Computed values

Task: estimate the r2SCAN result for RhPdPt2 (space group R-3m).
Answer: R(450 nm) 70 %, R(550 nm) 75 %, R(633 nm) 77 % and R(650 nm) 77 %

Q: What does r2SCAN+rVV10 give for Cs$_3$Au$_2$Br$_7$ (space group I4/mmm)?
A: The R(450 nm) is 11 %, the R(550 nm) is 7 %, the R(633 nm) is 16 % and the R(650 nm) is 19 %.

Q: What does r2SCAN give for SrCaMgAl (space group F-43m)?
A: The R(450 nm) is 66 %, the R(550 nm) is 65 %, the R(633 nm) is 58 % and the R(650 nm) is 57 %.

Q: What does r2SCAN give for PaSi$_2$ (space group P6/mmm)?
A: The R(450 nm) is 43 %, the R(550 nm) is 44 %, the R(633 nm) is 53 % and the R(650 nm) is 55 %.